First-principles data

Formula	Space group	Functional	Result
tetragonal BaYNiO4	I4mm, no. 107	r²SCAN+U	2p-projected electron count per O site in the occupied bands 5.1; band center ε_2p − E_F of occupied O states -2.48 eV
Ag7Zn5	C2/m	DFT (r2SCAN)	density of states at the Fermi energy 0.25 per eV per atom
monoclinic zinc tetraphosphide	P2_1/c, no. 14	DFT (r2SCAN)	44 component of the elastic stiffness tensor in Voigt notation 51.4 GPa; 55 component of the elastic stiffness tensor in Voigt notation 22.8 GPa; 66 component of the elastic stiffness tensor in Voigt notation 54.4 GPa; 15 component of the elastic stiffness tensor in Voigt notation 7.1 GPa; 25 component of the elastic stiffness tensor in Voigt notation 2.7 GPa; 35 component of the elastic stiffness tensor in Voigt notation 3.7 GPa
orthorhombic Ho2Ni2In	Cmmm, no. 65	DFT (r2SCAN)	mean Bader basin volume V_Bader of Ho 16.8 Å3; mean Bader basin volume V_Bader of Ni 17.8 Å3; mean Bader basin volume V_Bader of In 29.7 Å3
rhombohedral V3Cr3Si2	R32, no. 155	DFT (r2SCAN)	first-neighbor distance r(V–Cr) 2.29 Å; first-neighbor distance r(Cr–Si) 2.55 Å
Ag3SnBr2F6	C2/m	DFT (r2SCAN)	4d-projected electron count per Ag site in the occupied bands 9.8; band center ε_4d − E_F of occupied Ag states -2.21 eV; 5s-projected electron count per Sn site in the occupied bands 0.5; band center ε_5s − E_F of occupied Sn states -7.61 eV; 5p-projected electron count per Sn site in the occupied bands 0.7; band center ε_5p − E_F of occupied Sn states -5.25 eV
orthorhombic RbLaTeBr2	Cmcm, no. 63	r²SCAN+rVV10	electron effective mass along [100] 0.28 m_e; effective mass of electrons along the crystallographic c axis 0.29 m_e
orthorhombic C8H7BrN4	Pca2_1, no. 29	r²SCAN+rVV10	atomic volume 10.7 Å^3/atom
Y5ScCu4	P4/mmm	DFT (r2SCAN)	mean net atomic charge of Y from Bader analysis 1.33 e; mean net atomic charge of Sc from Bader analysis -0.27 e; mean net atomic charge of Cu from Bader analysis -1.59 e
monoclinic RbSr2IO6	P2_1/c, no. 14	DFT (r2SCAN)	atomic volume 16.2 Å^3/atom
tetragonal potassium tetrachloroiodate(III)	I4/mcm, no. 140	r²SCAN+rVV10 shifted to the HSE06 gap	ordinary refractive index at 589 nm 2.01; refractive index along the c axis at 589 nm 2.36
monoclinic Ba2CeThS6	P2_1/c, no. 14	r²SCAN+rVV10	mean net atomic charge of Ba from Bader analysis 1.53 e; mean net atomic charge of Ce from Bader analysis 1.98 e; mean net atomic charge of Th from Bader analysis 2.36 e; mean net atomic charge of S from Bader analysis -1.23 e